Computed values

crystal  case  functional  remark  reaction energy relative to isolated adsorbed species, without coadsorbate interactions [eV]
reaction Ru(tmm)(CO)* → Ru(tmm)* + CO* on Ru(10-15)  tmm: trimethylenemethane  r2SCAN+rVV10//rev-vdW-DF2  this method puts whole depositions too far uphill  -0.03
the reaction (CH3)3CNH2* → (CH3)3CNH* + H* on Mo(321)  -  rev-vdW-DF2  not checked against measurements  -1.19